DFT results

[r²SCAN] MgP2 (space group I4_122, no. 98), (211) slab (remark: may be polar): surface energy = 0.8 J/m²
[r²SCAN] Ca3MgTe4 (space group R-3m, no. 166), (01-15) slab: surface energy = 0.4 J/m²
[r²SCAN] Fe6Ga5 (space group C2/m, no. 12), (11-2) slab: surface energy = 1.7 J/m²
[r²SCAN] TmTa2N4 (space group Cmcm, no. 63), (023) slab: surface energy = 1.9 J/m²
[r²SCAN] Mg3MnNi8 (space group R3m, no. 160), (01-15) slab: surface energy = 1.9 J/m²
[r²SCAN] Y4Co3Ga16 (space group P4/mmm, no. 123), (111) slab, ISPIN = 1: surface energy = 1.3 J/m²
[r²SCAN] HfTaRe (space group Imma), (011) surface: surface energy = 3.1 J/m²
[r²SCAN] Sc2ZrN2 (space group Immm, no. 71), (011) slab: surface energy = 1.6 J/m²
[r2SCAN+rVV10] Nb8Ru (space group Fmmm, no. 69), (001) slab: surface energy = 2.7 J/m²
[r2SCAN+rVV10] InSn2I5 (space group I4/mcm, no. 140), (101) slab: surface energy = 0.2 J/m²
[r²SCAN] ZrSnO4 (space group Cmmm, no. 65), (110) slab: surface energy = 1.4 J/m²
[r2SCAN+rVV10] SnTe3 (space group P2_1/m, no. 11), (10-1) slab: surface energy = 0.3 J/m²
[r²SCAN] La12Ni6Zn (space group Im-3, no. 204), (211) slab, ISPIN = 1: surface energy = 0.9 J/m²
[r2SCAN+rVV10] CuMg2InSe4 (space group Cm, no. 8), (201) slab: surface energy = 0.6 J/m²
[r²SCAN] Zr2Co3Ga (space group P6_3/mmc, no. 194), (10-13) slab: surface energy = 2.0 J/m²
[r²SCAN] Hf3Co8Cu (space group R3m, no. 160), (01-15) slab: surface energy = 2.5 J/m²
[r²SCAN] Au2ZnAl2 (space group Pmmn, no. 59), (012) slab: surface energy = 1.0 J/m²
[r²SCAN] Y3Pd2In3 (space group P-62m, no. 189), (11-20) slab: surface energy = 1.2 J/m²
[r²SCAN] Mg5Ga6 (space group Cmmm, no. 65), (101) slab: surface energy = 0.8 J/m²
[r2SCAN+rVV10] LaInO (space group P4/nmm, no. 129), (100) slab: surface energy = 0.8 J/m²
[r²SCAN] SrMg2UN4 (space group Fmm2), (111) surface: surface energy = 0.9 J/m²
[r²SCAN] type-I clathrate Ba4Si23, (100) slab: surface energy = 0.5 J/m²
[r²SCAN] pyrochlore Lu2V2O7 (space group Fd-3m, no. 227), (110) slab: surface energy = 1.2 J/m²
[r²SCAN] CuCd2InS4 (space group I-42m), (110) surface: surface energy = 0.5 J/m²